| Compound | System | Theory | Result |
|---|---|---|---|
| the first intermediate in the aqueous cleavage of the Si-N bond of Si(NHSiH3)2(OH)-NHSiH3 (a cluster model of silicon nitride) by water (helped by F⁻) | 3 further explicit waters, etchant at 1 mol/L, associative path; at this point: adduct | ωB97M-V/SMD//B3LYP-D4 | Si-N Wiberg bond order (bond to the leaving group) 0.67; intrinsic atomic orbital charge on the central Si 1.72 e; intrinsic atomic orbital charge on the leaving N -1.15 e |
| third transition state for Si–N bond breaking in silicon nitride wet etching by aqueous H2F3⁻ (cluster model Si(NH2)2(OH)-NHSiH3) | 3 further explicit waters, etchant at 1 mol/L, associative path; at this point: Si-F forms | ωB97M-V/SMD//B3LYP-D4 | Si-N Wiberg bond order (bond to the leaving group) 0.73; intrinsic atomic orbital charge on the central Si 1.85 e; intrinsic atomic orbital charge on the leaving N -1.21 e; Si-F Wiberg bond order (forming bond) 0.10 |
| second intermediate in the aqueous cleavage of the Si-N bond of Si(NH2)F2-NH2 (a cluster model of silicon nitride) by water | 3 further explicit waters, in pure water, associative path; at this point: adduct | ωB97M-V/SMD//B3LYP-D4 | Si-N Wiberg bond order (bond to the leaving group) 0.70; intrinsic atomic orbital charge on the central Si 1.87 e; intrinsic atomic orbital charge on the leaving N -1.01 e; Si-O Wiberg bond order (new bond) 0.61 |
| second transition state for cleavage of the Si-N bond in the silicon nitride cluster model Si(NH2)3-NH2 by aqueous HF2⁻ | 3 further explicit waters, etchant at 1 mol/L, associative path; at this point: Si-N breaks | ωB97M-V/SMD//B3LYP-D4 | Si-N Wiberg bond order (bond to the leaving group) 0.18; intrinsic atomic orbital charge on the central Si 1.80 e; intrinsic atomic orbital charge on the leaving N -0.81 e |